formula; symmetry; method; result
Li1 Pd1 Tl1 Zr1; F-43m; r²SCAN shifted to the HSE06 gap; "direct optical absorption coefficient α at λ = 589 nm 59 per μm; maximum theoretical PV efficiency for a 0.5-micrometer-thick absorber (direct absorption only) 12.1 %"
F3 K1 O1 V1; Pnma; r²SCAN+U; magnetization M 0.00 Bohr magnetons per atom